{"compound": "PdNb2Te6", "system": "Mo substitutional on Nb in a sheet, 1 of 6 replaced", "method": "rev-vdW-DF2", "density of states within about 0.4 eV of the Fermi level [states/eV per atom]": 0.328}
{"compound": "La3Ni3Ge2", "space_group": "Cmcm", "method": "LDA", "remark": "doubtful: it includes the strain energy of another functional's geometry", "formation energy [eV per atom]": -0.5}
{"compound": "BaCaZn", "space_group": "P4/mmm", "system": "(110) surface, 10.9 Å film", "method": "r2SCAN", "mean distance to the nearest neighbour [Å]": 3.214, "distance between the film's outermost nuclei [Å]": 9.097, "shortest distance between two atoms [Å]": 3.076}
{"compound": "Hf3Co2Cu", "space_group": "P4/mmm", "system": "Cd substitutional on Cu, 1 of 4 replaced", "method": "BEEF-vdW", "remark": "doubtful: it includes the strain energy of another functional's geometry", "substitution energy [eV]": 0.8}